Computed values

Within SCAN, tetragonal Co2NbSi2 (I4/mmm, tetragonal) ((100) in-plane biaxial strain of +2.4%) is found to have a DOS within ~0.2 eV of EF of 0.458 states/eV per atom.
Within PET-MAD-S 1.6+D3(BJ) (machine-learned potential), rhombohedral As6BaCa3Sr2 (R32, rhombohedral) is found to have an incompressibility of 44 GPa.